DFT results

amorphous HfO$_{2}$ with 6.7 OH/nm², tetrakis(dimethylamido)hafnium adsorbed on a full inhibitor layer of methoxytrimethylsilane (bound by SiMe3(OMe) + H* → SiC3H9* + CH4O; 2.5 per nm²), 10 Pa gas pressure, 1.19 nm² cell / transition-state theory on ωB97M-V//r²SCAN+rVV10 (remark: not checked against measurements; one patch of a glass that a learned potential made; with estimated vibrations) / log10 of the equilibrium fractional coverage by the intact molecule at 250 °C, ignoring reactions -6.0
gas-phase dissociative electron attachment e⁻ + Zr(NEt2) → Zr⁻ + NEt2 / CCSD(T)//ωB97X-D3(BJ) (remark: not checked against measurements; a ground state's spin is unsure; an atom's spin-orbit lowering may be too small) / thermodynamic threshold energy at 0 K 3.29 eV